Calculated properties

With r²SCAN+U, we obtain for K<sub>3</sub>Mg<sub>2</sub>Cr<sub>2</sub>F<sub>12</sub> in #15 a density of 3.24 g/cm³, an energy above competing phases of 17 meV/atom and a states at Fermi level of 0.09 per eV per atom.

Calculations on CsCu<sub>2</sub>F<sub>7</sub> in #13 with DFT (r2SCAN) yield a density of 4.61 g/cm³, an energy above competing phases of 4 meV/atom and a cohesive energy of 3.44 eV/atom.

With optB86b-vdW, we obtain for P<sub>2</sub>Se<sub>3</sub> in #5 a density of 3.97 g/cm³ and an energy above competing phases of 13 meV/atom.

Calculations on RbKAuSb in #59 with r²SCAN+rVV10 yield a density of 5.30 g/cm³, an energy above competing phases of 6 meV/atom and a cohesive energy of 2.67 eV/atom.

Calculations on CoF<sub>4</sub> in #43 with r²SCAN+U yield a density of 3.84 g/cm³.

Calculations on TiWB<sub>2</sub> in #38 with DFT (PBE) yield a density of 10.17 g/cm³, an energy above competing phases of 12 meV/atom, a cohesive energy of 7.33 eV/atom and a states at Fermi level of 0.20 per eV per atom.

Calculations on AuCl in I41/amd with r²SCAN+rVV10 yield a density of 7.95 g/cm³, an energy above competing phases of 10 meV/atom and a cohesive energy of 2.87 eV/atom. Experiment gives AuCl (I41/amd) a density of 7.57 g/cm³ and a cohesive energy of 526 kJ/mol, or 2.73 eV per atom (heats of formation).

Calculations on LiRh<sub>2</sub>Si<sub>2</sub> in #127 with DFT (PBE) yield a density of 6.55 g/cm³, an energy above competing phases of -44 meV/atom, a cohesive energy of 5.19 eV/atom and a states at Fermi level of 0.24 per eV per atom.

With DFT (r2SCAN), we obtain for LiCuMn<sub>2</sub>N<sub>2</sub> in #6 a density of 5.26 g/cm³, an energy above competing phases of 286 meV/atom, a cohesive energy of 3.81 eV/atom and a states at Fermi level of 0.16 per eV per atom.

Calculations on CrAsO<sub>3</sub> in #62 with DFT (PBE) yield a density of 5.43 g/cm³, an energy above competing phases of 161 meV/atom and a cohesive energy of 4.72 eV/atom.

With r²SCAN+rVV10, we obtain for CsCrCu<sub>3</sub>As<sub>2</sub> in #62 a density of 6.33 g/cm³, an energy above competing phases of 71 meV/atom, a cohesive energy of 3.52 eV/atom and a states at Fermi level of 0.31 per eV per atom.

With DFT (r2SCAN), we obtain for Ba<sub>2</sub>La<sub>2</sub>Cu<sub>4</sub>O<sub>9</sub> in #99 a density of 6.59 g/cm³, an energy above competing phases of 41 meV/atom, a cohesive energy of 5.24 eV/atom and a states at Fermi level of 0.12 per eV per atom.

With DFT (r2SCAN), we obtain for CaAuIn2 in Cmcm a density of 8.20 g/cm³, an energy above competing phases of -21 meV/atom, a cohesive energy of 3.21 eV/atom and a states at Fermi level of 0.27 per eV per atom.

Calculations on D024 ThPd<sub>3</sub> with DFT (r2SCAN) yield a density of 12.36 g/cm³, an energy above competing phases of -100 meV/atom, a cohesive energy of 5.51 eV/atom and a states at Fermi level of 0.22 per eV per atom.

With r²SCAN+rVV10, we obtain for Ba<sub>4</sub>SbSe<sub>2</sub> in #65 a density of 4.53 g/cm³, an energy above competing phases of 103 meV/atom and a cohesive energy of 4.19 eV/atom.

With DFT (r2SCAN), we obtain for WIrPt in #62 a density of 21.16 g/cm³, an energy above competing phases of 53 meV/atom, a cohesive energy of 7.23 eV/atom and a states at Fermi level of 0.47 per eV per atom.

Calculations on MgAl<sub>2</sub>H<sub>8</sub> in #3 with vdW-DF-cx yield a density of 1.31 g/cm³ and an energy above competing phases of 87 meV/atom. In the lab, MgAl2H8 (P-3m1) shows a density of 1.1 g/cm³.

With DFT (PBE), we obtain for Pt<sub>2</sub>B in #164 a density of 16.56 g/cm³, a cohesive energy of 5.94 eV/atom and a states at Fermi level of 0.32 per eV per atom.

Calculations on AgMnCl3 in R-3 with r²SCAN+U yield a density of 3.91 g/cm³ and an energy above competing phases of 7 meV/atom.

Calculations on Cs<sub>4</sub>Sr(O<sub>2</sub>)<sub>3</sub> in #187 with DFT (r2SCAN) yield a density of 3.84 g/cm³, an energy above competing phases of 274 meV/atom and a cohesive energy of 3.11 eV/atom.

Calculations on B3 AgF with DFT (r2SCAN) yield a density of 5.50 g/cm³ and a cohesive energy of 2.88 eV/atom. Experimentally, AgF (Fm-3m) has a density of 7.076 g/cm³ (293 K). Experimentally, AgF (NaCl type, Fm-3m) has a cohesive energy of 135.5 kcal/mol.

With DFT (r2SCAN), we obtain for Hf2AgAuIn2 in P-4m2 a density of 11.13 g/cm³ and a cohesive energy of 4.24 eV/atom.

Calculations on CrBr2 in C2/m with r²SCAN+U+rVV10 yield a density of 4.39 g/cm³ and an energy above competing phases of -79 meV/atom. Experiment gives it a density of 4.36 g/cm³ (monoclinic).

Calculations on CrVO3 in R32 with r²SCAN+U yield a density of 5.04 g/cm³ and an energy above competing phases of 12 meV/atom.